Simulation summary

Calculations on trigonal LiBiTe₂ [P3̄m1] with r²SCAN yield a conduction-band density of states effective mass of 0.25 m_0, a lightest-direction me* (r2SCAN) of 0.14 m_0, a largest principal electron effective mass (r²SCAN) of 1.05 m_0, a splitting between the lowest and next conduction bands at the conduction band minimum of 0.48 eV, a valence-band DOS effective mass of 2.24 m_0 and a lowest hole effective mass in any crystal direction of 0.43 m_0.